Simulation summary

According to PBEsol, rock-salt zinc monoxide has a shear modulus (Hill average) of 69.94 GPa, a Young's modulus (Hill average) of 186.8 GPa, an elastic constant C11 of 259.1 GPa, an elastic constant C12 of 153.7 GPa, an elastic constant C44 of 84.52 GPa and a Poisson's ratio (Hill average) of 0.335. Measurements on ZnO (P63mc) find a shear modulus of 45.6 GPa (polycrystal, 298 K, density 5700 kg/m3, read from graph), a Young's modulus of 125 GPa (ceramic, approximate, extrapolated to zero porosity, ultrasonic velocity) and a Poisson's ratio of 0.36 (polycrystal, 298 K).
According to PET-OMAD-S (machine-learned potential), Cs2Pb2AsP (R3m) (1/1 superlattice) has a shear modulus (Hill average) of 12.29 GPa, a Young's modulus (Hill average) of 30.88 GPa, an elastic constant C11 of 36.24 GPa, an elastic constant C12 of 16.45 GPa, an elastic constant C13 of 11.41 GPa and an elastic constant C33 of 38.94 GPa.
At the SevenNet-0 (machine-learned potential) level, TiNbCo4 (Pmma) (2 + 2 superlattice) shows a shear modulus (Hill average) of 53.92 GPa, a Young's modulus (Hill average) of 147.6 GPa, a Poisson's ratio (Hill average) of 0.368, a longitudinal speed of sound in a polycrystal of 5.582 km/s, a transverse speed of sound in a polycrystal of 2.548 km/s and an elastic Debye temperature of 368.0 K.
According to PET-OMAD-S (machine-learned potential), BaSi2 (P6/mmm) has a shear modulus (Hill average) of 16.48 GPa, a Young's modulus (Hill average) of 44.52 GPa, an elastic constant C11 of 63.69 GPa, an elastic constant C12 of 55.72 GPa, an elastic constant C13 of 30.58 GPa and an elastic constant C33 of 86.65 GPa.
According to MACE-MPA-0 (machine-learned potential), ZrNbVMn (P4/mmm) (1/1 superlattice) has a shear modulus (Hill average) of 31.37 GPa, a Young's modulus (Hill average) of 88.04 GPa, an elastic constant C11 of 191.0 GPa, an elastic constant C12 of 153.9 GPa, an elastic constant C13 of 127.5 GPa and an elastic constant C33 of 175.0 GPa.
At the SevenNet-0 (machine-learned potential) level, Co4CuAg (P4/mmm) (1 + 1 superlattice) (remark: doubtful: it relaxed to a cell whose proportions differ from the given one's by over 8%) shows a shear modulus (Hill average) of 51.75 GPa, a Young's modulus (Hill average) of 142.2 GPa, a Poisson's ratio (Hill average) of 0.374, a longitudinal speed of sound in a polycrystal of 5.282 km/s, a transverse speed of sound in a polycrystal of 2.367 km/s and an elastic Debye temperature of 345.3 K.
At the EAM (force field) level, TiPtPdAu (I-4m2) shows a shear modulus (Hill average) of 33.47 GPa, a Young's modulus (Hill average) of 94.29 GPa, an elastic constant C11 of 192.6 GPa, an elastic constant C12 of 148.1 GPa, an elastic constant C13 of 169.5 GPa and an elastic constant C33 of 210.1 GPa.
According to PET-OMat-S (machine-learned potential), Fe3CoPt2 (P2/m) has a shear modulus (Hill average) of 73.70 GPa, a Young's modulus (Hill average) of 197.4 GPa, a highest zone-centre vibration of the computed cell of 257.4 cm⁻¹, a Poisson's ratio (Hill average) of 0.339, a longitudinal speed of sound in a polycrystal of 4.836 km/s and a transverse speed of sound in a polycrystal of 2.385 km/s.
At the PET-OMat-S (machine-learned potential) level, Mn2CoNi (Cmmm) shows a shear modulus (Hill average) of 114.3 GPa, a Young's modulus (Hill average) of 274.8 GPa, a highest zone-centre vibration of the computed cell of 317.1 cm⁻¹, a Poisson's ratio (Hill average) of 0.202, a longitudinal speed of sound in a polycrystal of 5.864 km/s and a transverse speed of sound in a polycrystal of 3.582 km/s.
At the SevenNet-0 (machine-learned potential) level, KNaIn2As2 (Cm) (1/1 superlattice) shows a shear modulus (Hill average) of 7.11 GPa, a Young's modulus (Hill average) of 18.66 GPa, a highest zone-centre vibration of the computed cell of 168.3 cm⁻¹, a Poisson's ratio (Hill average) of 0.313, a longitudinal speed of sound in a polycrystal of 2.562 km/s and a transverse speed of sound in a polycrystal of 1.336 km/s.
At the LDA level, MnCrB4 (P6/mmm) (2/2 superlattice) (remark: doubtful) shows a shear modulus (Hill average) of 193.0 GPa, a Young's modulus (Hill average) of 477.7 GPa, an elastic constant C11 of 642.5 GPa, an elastic constant C12 of 197.6 GPa, an elastic constant C13 of 168.0 GPa and an elastic constant C33 of 433.5 GPa.
At the EAM (force field) level, FePd2Ag (P4/mmm) shows a shear modulus (Hill average) of 45.47 GPa, a Young's modulus (Hill average) of 124.1 GPa, an elastic constant C11 of 240.3 GPa, an elastic constant C12 of 98.20 GPa, an elastic constant C13 of 135.6 GPa and an elastic constant C33 of 169.2 GPa.